HSE06 (relaxed in HSE06) + transition-state theory with r2SCAN prefactors predicts that V_O defect in amorphous In<sub>2</sub>O<sub>3</sub> (structure 3, 180 atoms per cell) (remark: a learned potential made the glass; not checked against measurements) has a log10 D (cm²/s) at 100 °C, q = +2 of -17.2. r2SCAN gives an O atom (bonded to 2 In and 1 Ga at 1.82 to 2.10 Å) in amorphous In-Ga oxide (In:Ga = 1:1) (defect-free, quenched sample 8) (remark: such values missed their lab check; a learned potential made the glass) a ¹⁷O QCC (C_Q) of 4.65 MHz and a quadrupolar asymmetry parameter η<sub>Q</sub> of 0.38. r2SCAN+rVV10 gives the etch step (*O)2SiCl2 + HCl(g) + H2O(g) → (*O)SiCl3 + *OH + H2O(g) (HCl breaking the Si-O back bond, with H2O as the proton's relay; once the site has reacted with 1 HCl) on α-cristobalite SiO2(101) with 4.9 Cl per nm² (1.63 nm² cell) a Si–Cl distance of the newly created bond at the product geometry of 2.03 Å and an O–H distance of the newly created bond at the product geometry of 0.96 Å. HSE06 predicts that a silicon vacancy close to the Si(001)/Si<sub>4</sub>O<sub>5</sub>N<sub>2</sub> interface (3.3 Å on the Si side of interface 2, site bonded to 4 Si atoms) (remark: one site in one model; a metastable level; includes a wider rearrangement of the stack; the carrier is trapped on other atoms nearby; its rebonding leaves an atom further out short of a bond; not converged with the cell's size; a broken-symmetry spin state; this method missed its lab check; includes rebonding) has an E − E<sub>v</sub> of Si for the vertical -2 → -1 transition of 0.67 eV, a lattice relaxation energy following the vertical -2 → -1 transition of 0.45 eV and a total mass-weighted displacement, -1/-2 of 16.1 amu^½ Å. PBEsol ΔSCF on r2SCAN+rVV10 geometries predicts that a C atom (bonded to H and 2 C) of intact adsorbed Pt(MeCp)Me3 on bare Ru(0001) surface (adsorbed at an areal density of 0.99/nm²) (remark: not checked against measurements; partly dissociated, with a bond stretched by over 18%; at best metastable, as a reacted form is lower) has a core-level C 1s binding-energy shift (relative to C bonded to H, 2 C and Pt in gaseous Pt(MeCp)Me3, 1.43, 1.43 and 2.33 Å from its heavy neighbours, after adding the adsorbate-free surface's work function) of -1.28 eV. RPBE gives Ni2Si (space group Pnma) (Co2Si-type structure, axes b < a < c, in shear on (010) along [001], other stresses relaxed) (remark: not checked against measurements) an engineering shear strain γ at the ideal shear strength of 17.5 %. optB86b-vdW predicts that ZrSSe/SnS<sub>2</sub> heterobilayer (top/bottom) in AbC/BaC stacking, upper layer S-Zr-Se bottom to top (stacking listed bottom to top, anions in uppercase, layers strained to a common in-plane lattice constant) (remark: not checked against measurements) has a vacuum-aligned VBM (upper-side vacuum) of -5.929 eV and an E<sub>CBM</sub> − E<sub>vac</sub> (top side) of -5.450 eV. r2SCAN+rVV10 gives a single O<sub>2</sub> molecule on free-standing 1H-MoS<sub>2</sub> monolayer with a nearest top-bottom pair of S vacancies (remark: r2SCAN+rVV10 missed its lab check on the few such cases measured; the molecule can also react with the sheet) an E<sub>ads</sub> (physisorption, negative = bound) of -0.166 eV.